Within LAK on r²SCAN geometries, an O atom (neighbours Ga at 1.91 Å (which has 4 O), In at 2.14 Å (5 O), In at 2.25 Å (6 O), In at 2.38 Å (5 O); 2.7 Å from the defect) at an O vacancy holding one H (charge +1; as H on metal; the missing O was bonded to 2 In and 1 Ga; nearest metals Ga at 1.8 Å, In at 2.3 Å, In at 2.4 Å, Ga at 3.3 Å and In at 3.4 Å) in amorphous InGaZnO4 of low density (5.24 g/cm³) (remark: such values missed their lab check; a learned potential made the glass) is found to have a quadrupole coupling C_Q of ¹⁷O of 3.27 MHz and a field-gradient asymmetry η of 0.68.
An O atom (bonded to 2 In and 2 Zn; to 3 In and 1 Zn without the defect; 3.31 Å from the defect) at an O vacancy holding one H (charge +1; as H on metal; the missing O was bonded to 4 In and 1 Zn; nearest metals Zn at 1.9 Å, In at 2.4 Å, In at 2.6 Å, In at 2.8 Å and In at 2.8 Å) in In-Zn-O in the amorphous phase (In:Zn at. ratio 5:1) was studied in HSE06 on r²SCAN geometries (remark: such values missed their lab check; a learned potential made the glass), where its quadrupole coupling C_Q of ¹⁷O equals -2.06 MHz.
An O atom (bonded to 3 In and 1 Ga; 3.96 Å from the defect) at interstitial H (charge +1; as a hydroxyl; nearest metals In at 2.3 Å, In at 2.6 Å, In at 2.7 Å, In at 2.7 Å and Ga at 3.0 Å) in amorphous mixed oxide of indium, gallium and zinc in the atomic proportions 2:2:1 was studied in LAK on r²SCAN geometries (remark: such values missed their lab check; a learned potential made the glass; includes a lasting rearrangement of the glass), where its quadrupole coupling C_Q of ¹⁷O equals 2.22 MHz.
Within r2SCAN, an O atom (bonded to 4 In; to 3 In without the defect; 3.73 Å from the defect) at an O vacancy holding one H (charge -1; as H on metal; the missing O was bonded to 2 In and 1 Ga; nearest metals In at 2.0 Å, In at 2.0 Å, In at 3.4 Å, In at 3.4 Å and In at 3.5 Å) in In-Ga-O in the amorphous phase (In:Ga at. ratio 3:1) (remark: such values missed their lab check; a learned potential made the glass; metals trap two of the electrons, and in HSE06 such forms are almost never as stable as charge +1) is found to have a quadrupole coupling C_Q of ¹⁷O of -1.33 MHz and a field-gradient asymmetry η of 0.36.
An O atom (bonded to 1 In, 1 Ga and 1 Zn at 1.81 to 2.10 Å) in amorphous In-Ga-Zn oxide (In:Ga:Zn = 1:1:2) (defect-free, quenched sample 1) was studied in r2SCAN (remark: such values missed their lab check; a learned potential made the glass), where its quadrupole coupling C_Q of ¹⁷O equals 5.40 MHz and its field-gradient asymmetry η equals 0.19.
Within LAK on r²SCAN geometries, an O atom (bonded to 3 Ga at 1.83 to 1.93 Å) in glassy Ga<sub>2</sub>O<sub>3</sub> (non-defective cell, melt-quench realization 3) (remark: such values missed their lab check; a learned potential made the glass) is found to have a quadrupole coupling C_Q of ¹⁷O of 5.19 MHz.
An O atom (bonded to 2 Ga and 1 Zn at 1.82 to 1.94 Å) in amorphous mixed oxide of indium, gallium and zinc in the atomic proportions 1:3:2 (non-defective cell, melt-quench realization 1) was studied in r2SCAN (remark: such values missed their lab check; a learned potential made the glass), where its quadrupole coupling C_Q of ¹⁷O equals 4.38 MHz and its field-gradient asymmetry η equals 0.11.
Within HSE06 on r²SCAN geometries, an O atom (bonded to 1 In and 2 Ga; 3.76 Å from the defect) at interstitial H (charge -1; as H on metal; nearest metals Ga at 1.7 Å, Ga at 1.8 Å, Ga at 2.3 Å, Ga at 2.8 Å and In at 3.3 Å) in In-Ga-O in the amorphous phase (In:Ga at. ratio 1:5) (remark: such values missed their lab check; a learned potential made the glass; usually not the lowest form at this charge) is found to have a quadrupole coupling C_Q of ¹⁷O of 3.97 MHz.
Within HSE06 on r²SCAN geometries, an O atom (bonded to 3 In and 1 Ga; 2.83 Å from the defect) at interstitial H (charge -1; as a hydroxyl; nearest metals In at 2.6 Å, Ga at 2.7 Å, In at 2.7 Å, In at 3.1 Å and Zn at 3.2 Å) in amorphous mixed oxide of indium, gallium and zinc in the atomic proportions 10:1:1 (remark: such values missed their lab check; a learned potential made the glass; metals trap two of the electrons, and in HSE06 such forms are almost never as stable as charge +1; includes a lasting rearrangement of the glass) is found to have a quadrupole coupling C_Q of ¹⁷O of -2.44 MHz.
Within r2SCAN, an O atom (bonded to 1 Ga and 3 Zn; 3.30 Å from the defect) at an O vacancy holding two H (charge 0; as two H on metals; the missing O was bonded to 1 Ga and 3 Zn; nearest metals Ga at 1.9 Å, Zn at 2.0 Å, Zn at 2.0 Å, Zn at 2.3 Å and Ga at 3.4 Å) in amorphous mixed oxide of indium, gallium and zinc in the atomic proportions 1:3:6 (remark: such values missed their lab check; a learned potential made the glass) is found to have a quadrupole coupling C_Q of ¹⁷O of -3.49 MHz and a field-gradient asymmetry η of 0.39.
An O atom (bonded to 3 In and 1 Zn; 2.74 Å from the defect) at an O vacancy holding one H (charge -1; as H on metal; the missing O was bonded to 1 In and 3 Zn; nearest metals Zn at 1.6 Å, Zn at 1.8 Å, In at 2.0 Å, Zn at 2.1 Å and Zn at 3.5 Å) in amorphous mixed oxide of indium, gallium and zinc in the atomic proportions 1:1:4 was studied in LAK on r²SCAN geometries (remark: such values missed their lab check; a learned potential made the glass; it may ionize in a larger cell; metals trap two of the electrons, and in HSE06 such forms are almost never as stable as charge +1), where its quadrupole coupling C_Q of ¹⁷O equals 1.90 MHz.
An O atom (bonded to 1 In, 1 Ga and 2 Zn at 1.80 to 2.15 Å) in amorphous mixed oxide of indium, gallium and zinc in the atomic proportions 5:1:6 (non-defective cell, melt-quench realization 2) was studied in LAK on r²SCAN geometries (remark: such values missed their lab check; a learned potential made the glass), where its quadrupole coupling C_Q of ¹⁷O equals 2.48 MHz.
An O atom (bonded to 2 In and 2 Ga; 2.69 Å from the defect) at interstitial H (charge -1; as H on metal; nearest metals Ga at 1.7 Å, In at 1.9 Å, Zn at 2.2 Å, Ga at 3.0 Å and In at 3.4 Å) in amorphous mixed oxide of indium, gallium and zinc in the atomic proportions 3:1:2 was studied in LAK on r²SCAN geometries (remark: such values missed their lab check; a learned potential made the glass; the structure isn't a minimum in HSE06; usually not the lowest form at this charge), where its quadrupole coupling C_Q of ¹⁷O equals -3.11 MHz.
Within HSE06 on r²SCAN geometries, an O atom (bonded to 3 In and 1 Zn; to 3 In and 2 Zn without the defect; 2.62 Å from the defect) at an O vacancy (charge +2; the missing O was bonded to 3 In and 1 Zn; nearest metals In at 2.0 Å, In at 2.2 Å, In at 2.6 Å, Zn at 2.8 Å and Zn at 2.9 Å) in amorphous In-Zn oxide (In:Zn = 1:3) (remark: such values missed their lab check; a learned potential made the glass; includes a lasting rearrangement of the glass) is found to have a quadrupole coupling C_Q of ¹⁷O of 5.78 MHz.
An O atom (bonded to 3 In and 1 Zn; 3.73 Å from the defect) at an O vacancy (charge +2; the missing O was bonded to 1 In and 3 Zn; nearest metals Zn at 2.2 Å, Zn at 2.6 Å, In at 2.7 Å, Zn at 2.7 Å and Zn at 3.3 Å) in amorphous mixed oxide of indium, gallium and zinc in the atomic proportions 3:1:1 was studied in r2SCAN (remark: such values missed their lab check; a learned potential made the glass), where its quadrupole coupling C_Q of ¹⁷O equals 2.83 MHz and its field-gradient asymmetry η equals 0.51.
An O atom (bonded to 3 Ga; 2.91 Å from the defect) at an O vacancy (charge +2; the missing O was bonded to 1 In and 2 Ga; nearest metals Ga at 2.4 Å, In at 2.5 Å, Ga at 2.9 Å, Ga at 2.9 Å and Ga at 3.3 Å) in amorphous mixed oxide of indium, gallium and zinc in the atomic proportions 1:4:1 was studied in r2SCAN (remark: such values missed their lab check; a learned potential made the glass), where its quadrupole coupling C_Q of ¹⁷O equals 4.89 MHz and its field-gradient asymmetry η equals 0.89.